Computed values

crystal	space group	system	theory	remark	result	experiment
tetragonal double perovskite Sr2GaSbO6	-	-	DFT (PBEsol)	-	mean high-frequency relative permittivity 4.506; directionally averaged long-wavelength refractive index 2.123; Δn (ne − no) 0.009	-
SrMg2Sb2O8	No. 148	-	AM05	-	mean high-frequency relative permittivity 3.673; directionally averaged long-wavelength refractive index 1.917; Δn (ne − no) -0.025	-
Zn3In2Se6	R3	-	DFT (PBEsol)	doubtful	mean high-frequency relative permittivity 8.023; directionally averaged long-wavelength refractive index 2.832	-
Cu2BeSiS3Se	Cm	-	DFT (PBEsol)	doubtful	mean high-frequency relative permittivity 7.919; directionally averaged long-wavelength refractive index 2.814	-
GaAl2BAs4	No. 38	-	AK13	doubtful	mean high-frequency relative permittivity 9.172; directionally averaged long-wavelength refractive index 3.029	-
Na2TiTeO6	No. 146	-	r2SCAN meta-GGA	-	mean high-frequency relative permittivity 3.579; directionally averaged long-wavelength refractive index 1.892; Δn (ne − no) -0.353	-
CsLiSnBr4Cl2	No. 5	-	DFT (PBEsol)	-	mean high-frequency relative permittivity 3.047; directionally averaged long-wavelength refractive index 1.746	-
ZnGa2Te4	No. 111	-	r2SCAN meta-GGA	doubtful	mean high-frequency relative permittivity 9.178; directionally averaged long-wavelength refractive index 3.030	-
ordered Al0.6In0.4As	No. 44	-	DFT (PBEsol)	doubtful	mean high-frequency relative permittivity 11.26; directionally averaged long-wavelength refractive index 3.355	-
tetragonal BaTiO3	No. 99	-2.4% (110) biaxial strain, out-of-plane dimension fixed	r2SCAN meta-GGA	-	mean high-frequency relative permittivity 5.688; directionally averaged long-wavelength refractive index 2.385	unstrained BaTiO3 (P4mm): electronic permittivity = 5.4, refractive index = 2.4 (average)
GaAsO4	No. 141	-	DFT-LDA	-	mean high-frequency relative permittivity 4.342; directionally averaged long-wavelength refractive index 2.084; Δn (ne − no) 0.154	-
LiRhS2	P-3m1	-	DFT (PBEsol)	doubtful	mean high-frequency relative permittivity 14.65; directionally averaged long-wavelength refractive index 3.828	-